| compound | space group | case | method | N(E) within ~0.4 eV of E$_{F}$ [states/eV per atom] |
|---|---|---|---|---|
| InLaOY$_{2}$ | P4/mmm, no. 123 | neutral O self-interstitial, simulation box of 30 atoms | HISS | 0.502 |
| ordered Sc$_{3}$In$_{0.5}$Ga$_{0.5}$ | P4/mmm, no. 123 | neutral Sc vacancy (next to 4 In and 8 Sc), simulation box of 32 atoms | HSE06 | 1.081 |